Simulation summary

| crystal | method | result |
|---|---|---|
| I4₁/amd HfSiO₄(110) on top of Fm3̄m BaS(100) | r2SCAN+rVV10 with HSE06 band edges | band offset VBM(HfSiO₄) − VBM(BaS) -4.11 eV; band offset CBM(HfSiO₄) − CBM(BaS) 0.119 eV |
| P2₁/m MoTe₂(001) deposited on I4₁/amd YPO₄(100) | r2SCAN+rVV10 | closest atomic contact across the interface 3.32 Å; interface dipole -0.453 eV |